Simulation summary

| crystal | symmetry | functional | result |
|---|---|---|---|
| Cs<sub>2</sub>CuH<sub>3</sub> | P6<sub>3</sub>/mmc | r2SCAN + spin-orbit coupling | valence-band spin-splitting energy 0.00 meV; spin-splitting parameter α of the valence band 0.00 eV Å; conduction-band spin splitting Δ<sub>c</sub> 0.00 meV; spin-splitting coefficient α for conduction electrons 0.00 eV Å |
| cubic pyrochlore Bi<sub>2</sub>Ti<sub>2</sub>O<sub>7</sub> | - | r2SCAN + spin-orbit coupling | valence-band spin-splitting energy 0.00 meV; spin-splitting parameter α of the valence band 0.00 eV Å; conduction-band spin splitting Δ<sub>c</sub> 0.00 meV; spin-splitting coefficient α for conduction electrons 0.00 eV Å |
| Cs<sub>3</sub>Na<sub>2</sub>I<sub>3</sub>Cl<sub>2</sub> | I4/mmm | r2SCAN + spin-orbit coupling | valence-band spin-splitting energy 0.00 meV; spin-splitting parameter α of the valence band 0.00 eV Å; conduction-band spin splitting Δ<sub>c</sub> 0.00 meV; spin-splitting coefficient α for conduction electrons 0.00 eV Å |
| BaBiO<sub>2</sub>Cl | Cmcm | r2SCAN + spin-orbit coupling | valence-band spin-splitting energy 0.00 meV; spin-splitting parameter α of the valence band 0.00 eV Å; conduction-band spin splitting Δ<sub>c</sub> 0.00 meV; spin-splitting coefficient α for conduction electrons 0.00 eV Å |
| La<sub>2</sub>ReO<sub>5</sub> | I4/m | r2SCAN + spin-orbit coupling | valence-band spin-splitting energy 0.00 meV; spin-splitting parameter α of the valence band 0.00 eV Å; conduction-band spin splitting Δ<sub>c</sub> 0.00 meV; spin-splitting coefficient α for conduction electrons 0.00 eV Å |
| AuIrSe2 | R-3m | r2SCAN + spin-orbit coupling | valence-band spin-splitting energy 0.00 meV; spin-splitting parameter α of the valence band 0.00 eV Å; conduction-band spin splitting Δ<sub>c</sub> 0.00 meV; spin-splitting coefficient α for conduction electrons 0.00 eV Å |
| Ge<sub>3</sub>As<sub>2</sub>Se<sub>6</sub> | R-3m | r2SCAN + spin-orbit coupling | valence-band spin-splitting energy 0.00 meV; spin-splitting parameter α of the valence band 0.00 eV Å; conduction-band spin splitting Δ<sub>c</sub> 0.00 meV; spin-splitting coefficient α for conduction electrons 0.00 eV Å |
| moganite (SiO<sub>2</sub>) | - | r2SCAN + spin-orbit coupling | valence-band spin-splitting energy 0.00 meV; spin-splitting parameter α of the valence band 0.00 eV Å; conduction-band spin splitting Δ<sub>c</sub> 0.00 meV; spin-splitting coefficient α for conduction electrons 0.00 eV Å |
| Ag<sub>2</sub>TiTe<sub>3</sub> | C2/m | r2SCAN + spin-orbit coupling | valence-band spin-splitting energy 0.00 meV; spin-splitting parameter α of the valence band 0.00 eV Å; conduction-band spin splitting Δ<sub>c</sub> 0.00 meV; spin-splitting coefficient α for conduction electrons 0.00 eV Å |
| KAuSe | Cmcm | r2SCAN + spin-orbit coupling | valence-band spin-splitting energy 0.00 meV; spin-splitting parameter α of the valence band 0.00 eV Å; conduction-band spin splitting Δ<sub>c</sub> 0.00 meV; spin-splitting coefficient α for conduction electrons 0.00 eV Å |
| CsPO<sub>2</sub>F<sub>2</sub> | Pnma | r2SCAN + spin-orbit coupling | valence-band spin-splitting energy 0.00 meV; spin-splitting parameter α of the valence band 0.00 eV Å; conduction-band spin splitting Δ<sub>c</sub> 0.00 meV; spin-splitting coefficient α for conduction electrons 0.00 eV Å |
| C32H26O8 | P-1 | r2SCAN + spin-orbit coupling | valence-band spin-splitting energy 0.00 meV; spin-splitting parameter α of the valence band 0.00 eV Å; conduction-band spin splitting Δ<sub>c</sub> 0.00 meV; spin-splitting coefficient α for conduction electrons 0.00 eV Å |
| Rb3K3PbBr8 | R-3m | r2SCAN + spin-orbit coupling | valence-band spin-splitting energy 0.00 meV; spin-splitting parameter α of the valence band 0.00 eV Å; conduction-band spin splitting Δ<sub>c</sub> 0.00 meV; spin-splitting coefficient α for conduction electrons 0.00 eV Å |
| Al<sub>2</sub>SeS<sub>2</sub> | I4<sub>1</sub>md | r2SCAN + spin-orbit coupling | valence-band spin-splitting energy 40 meV; conduction-band spin splitting Δ<sub>c</sub> 0.00 meV; spin-splitting coefficient α for conduction electrons 0.09 eV Å |
| C<sub>20</sub>H<sub>36</sub>Sn<sub>2</sub> | P-1 | r2SCAN + spin-orbit coupling | valence-band spin-splitting energy 0.00 meV; spin-splitting parameter α of the valence band 0.00 eV Å; conduction-band spin splitting Δ<sub>c</sub> 0.00 meV; spin-splitting coefficient α for conduction electrons 0.00 eV Å |
| CsOCN | Ima2 | r2SCAN + spin-orbit coupling | valence-band spin-splitting energy 0.00 meV; conduction-band spin splitting Δ<sub>c</sub> 0.00 meV |
| Ba<sub>4</sub>In<sub>6</sub>O<sub>13</sub> | Iba2 | r2SCAN + spin-orbit coupling | valence-band spin-splitting energy 0.00 meV; conduction-band spin splitting Δ<sub>c</sub> 0.00 meV |
| Cs<sub>2</sub>PaOBr<sub>5</sub> | I4mm | r2SCAN + spin-orbit coupling | valence-band spin-splitting energy 0.00 meV; spin-splitting parameter α of the valence band 0.07 eV Å; conduction-band spin splitting Δ<sub>c</sub> 13 meV |
| KLiSO<sub>4</sub> | P31c | r2SCAN + spin-orbit coupling | valence-band spin-splitting energy 0.00 meV; conduction-band spin splitting Δ<sub>c</sub> 0.00 meV |
| KAg<sub>3</sub>Te<sub>2</sub> | C2/m | r2SCAN + spin-orbit coupling | valence-band spin-splitting energy 0.00 meV; spin-splitting parameter α of the valence band 0.00 eV Å; conduction-band spin splitting Δ<sub>c</sub> 0.00 meV; spin-splitting coefficient α for conduction electrons 0.00 eV Å |
| Nb<sub>3</sub>O<sub>7</sub>F | Pnma | r2SCAN + spin-orbit coupling | valence-band spin-splitting energy 0.00 meV; spin-splitting parameter α of the valence band 0.00 eV Å; conduction-band spin splitting Δ<sub>c</sub> 0.00 meV; spin-splitting coefficient α for conduction electrons 0.00 eV Å |
| Hg6Si2O7 | C2/m | r2SCAN + spin-orbit coupling | valence-band spin-splitting energy 0.00 meV; spin-splitting parameter α of the valence band 0.00 eV Å; conduction-band spin splitting Δ<sub>c</sub> 0.00 meV; spin-splitting coefficient α for conduction electrons 0.00 eV Å |
| C<sub>13</sub>H<sub>11</sub>N<sub>3</sub>O<sub>7</sub> | P2<sub>1</sub> | r2SCAN + spin-orbit coupling | valence-band spin-splitting energy 0.00 meV; conduction-band spin splitting Δ<sub>c</sub> 0.00 meV |
| Fr<sub>3</sub>Pb<sub>2</sub>F<sub>7</sub> | I4/mmm | r2SCAN + spin-orbit coupling | valence-band spin-splitting energy 0.00 meV; spin-splitting parameter α of the valence band 0.00 eV Å; conduction-band spin splitting Δ<sub>c</sub> 0.00 meV; spin-splitting coefficient α for conduction electrons 0.00 eV Å |
| PbCd2F8 | I-42m | r2SCAN + spin-orbit coupling | valence-band spin-splitting energy 13 meV; conduction-band spin splitting Δ<sub>c</sub> 0.00 meV |
| Tl<sub>5</sub>At<sub>2</sub>F<sub>3</sub> | C2/m | r2SCAN + spin-orbit coupling | valence-band spin-splitting energy 0.00 meV; spin-splitting parameter α of the valence band 0.00 eV Å; conduction-band spin splitting Δ<sub>c</sub> 0.00 meV; spin-splitting coefficient α for conduction electrons 0.00 eV Å |
| Sr<sub>2</sub>Pt<sub>3</sub>O<sub>8</sub> | C2/m | r2SCAN + spin-orbit coupling | valence-band spin-splitting energy 0.00 meV; spin-splitting parameter α of the valence band 0.00 eV Å; conduction-band spin splitting Δ<sub>c</sub> 0.00 meV; spin-splitting coefficient α for conduction electrons 0.00 eV Å |
| Sr<sub>4</sub>P<sub>2</sub>Se | Fd-3m | r2SCAN + spin-orbit coupling | valence-band spin-splitting energy 0.00 meV; spin-splitting parameter α of the valence band 0.00 eV Å; conduction-band spin splitting Δ<sub>c</sub> 0.00 meV; spin-splitting coefficient α for conduction electrons 0.00 eV Å |
| Cs<sub>2</sub>NaInI<sub>6</sub> | Fm-3m | r2SCAN + spin-orbit coupling | valence-band spin-splitting energy 0.00 meV; spin-splitting parameter α of the valence band 0.00 eV Å; conduction-band spin splitting Δ<sub>c</sub> 0.00 meV; spin-splitting coefficient α for conduction electrons 0.00 eV Å |
| Ba<sub>4</sub>Te<sub>3</sub>Se | Cmmm | r2SCAN + spin-orbit coupling | valence-band spin-splitting energy 0.00 meV; spin-splitting parameter α of the valence band 0.00 eV Å; conduction-band spin splitting Δ<sub>c</sub> 0.00 meV; spin-splitting coefficient α for conduction electrons 0.00 eV Å |
| C4H14N2O6S2Zn | C2/c | r2SCAN + spin-orbit coupling | valence-band spin-splitting energy 0.00 meV; spin-splitting parameter α of the valence band 0.00 eV Å; conduction-band spin splitting Δ<sub>c</sub> 0.00 meV; spin-splitting coefficient α for conduction electrons 0.00 eV Å |
| Ba3Y2UO9 | P-3m1 | r2SCAN + spin-orbit coupling | valence-band spin-splitting energy 0.00 meV; spin-splitting parameter α of the valence band 0.00 eV Å; conduction-band spin splitting Δ<sub>c</sub> 0.00 meV; spin-splitting coefficient α for conduction electrons 0.00 eV Å |